Calculated properties

InGaPAs [R3m], (11-20) facet, d<sub>slab</sub> = 8.3 Å
functional: revPBE
remark: doubtful: it includes the strain energy of another functional's geometry
surface energy: 0.5 J/m2

ZnSnSb2 [I-42d]
functional: PW91
calculated gap between filled and empty levels: 0.000 eV

AlN [F-43m]
functional: WC
highest zone-centre vibration of the computed cell: 705.5 cm⁻¹

CdI2-type platinum diselenide, two-dimensional (2D) nanosheet, 1-layer-thick film
functional: PBE+D3(BJ)
ionization energy: 5.6 eV

NbRh [P4/mmm], (110) facet, d<sub>slab</sub> = 6.0 Å
functional: r2SCAN meta-GGA
mean distance to the nearest neighbour: 2.729 Å
distance between the film's outermost nuclei: 3.875 Å
shortest distance between two atoms: 2.726 Å

CrBr3 [R-3], sheet, 1 layer
functional: DFT-LDA
largest spin moment on one atom: 2.986 μB

Al5In3Ga4Te2Se10, sheet
functional: PBE+D4
remark: doubtful
ionization energy: 5.5 eV

TiCrC<sub>2</sub> [R-3m]
functional: PET-OMat-S (machine-learned potential)
lowest optical phonon at the zone centre (negative if imaginary): 139.5 cm⁻¹

ordered Ti<sub>0.5</sub>Zr<sub>0.5</sub>N [R-3m]
functional: DFT (PBE)
lattice constant a: 3.140 Å
lattice constant c: 15.30 Å

YMgBiSb [P4/nmm], neutral Sb vacancy, 32-atom cell, from the pure elements
functional: MACE-MPA-0 (machine-learned potential)
defect formation energy: 2.0 eV

C2/c ferrous metasilicate clinopyroxene
functional: r2SCAN+rVV10
net moment: 0.8 μB/atom

MgCu2-type ZrV<sub>2</sub>, neutral vanadium vacancy, 24-atom supercell
functional: r2SCAN meta-GGA
largest shift of a host atom: 0.130 Å

iron palladium (FePd) [R-3m], (10-10) facet, d<sub>slab</sub> = 5.5 Å
functional: DFT (PBE)
surface energy: 1.6 J/m2

Ta<sub>2</sub>VC<sub>3</sub> [Immm], (001) facet, d<sub>slab</sub> = 4.6 Å
functional: DFT-LDA
work function: 4.5 eV

2H-tin(IV) sulfide [P-3m1], two-dimensional (2D) nanosheet, 2L
functional: HSE03
ionization energy: 7.2 eV
experimental value: SnS2 (P-3m1): ionisation energy 6.44 eV (single crystal, 300 K, slight surface contamination, possible band bending, XPS)

Ga<sub>2</sub>SiTe [P3m1], (11-20) facet, d<sub>slab</sub> = 4.1 Å
functional: DFT (PBE)
electron affinity: 3.8 eV

Fe<sub>2</sub>GaAs [P2<sub>1</sub>], (100) facet, d<sub>slab</sub> = 4.5 Å
functional: DFT-LDA
remark: doubtful
density of states within about 0.2 eV of the Fermi level: 1.382 states/eV per atom

ordered Ge<sub>0.75</sub>Si<sub>0.25</sub> [P3m1], arsenic on the silicon site (site 2 of 2), substitution level 1/8
functional: MACE-MPA-0 (machine-learned potential)
substitution energy: -0.1 eV

AgAl [Pmmn], neutral silver vacancy, -1.2% biaxial (010) strain, 32-atom supercell, Ag-rich conditions
functional: DFT (PBE)
defect formation energy: 0.7 eV

Ba<sub>2</sub>InBi [Amm2], (010) facet, d<sub>slab</sub> = 5.3 Å
functional: PET-OMat-S (machine-learned potential)
surface energy: 0.4 J/m2

ordered Ge<sub>1.5</sub>Si<sub>1.5</sub>N<sub>4</sub> [P-6], neutral silicon on the germanium site, 28-atom supercell
functional: B3LYP
calculated widest gap near the Fermi level: 5.121 eV
calculated gap between filled and empty levels: 5.121 eV

InGaAlP<sub>3</sub> [P3m1]
functional: HSE06@PBE
calculated widest gap near the Fermi level: 1.690 eV
calculated gap between filled and empty levels: 1.690 eV

AlInGa2S6 [R3], Ge substituting for Ga (site 1 of 2), 1 in 6
functional: DFT-LDA
remark: doubtful
net spin moment of the cell: 0.000 μB
largest spin moment on one atom: 0.000 μB

ordered TaAs<sub>0.5</sub>P<sub>0.5</sub> [Imm2], (010) facet, d<sub>slab</sub> = 3.4 Å
functional: DFT (PBE)
electron affinity: 4.7 eV